DFT results

crystal  symmetry  system  theory  ΔEf [eV]
TaNb3V2C3  P3m1  neutral Ta vacancy, 36-atom cell, from the pure elements  r2SCAN meta-GGA  4.89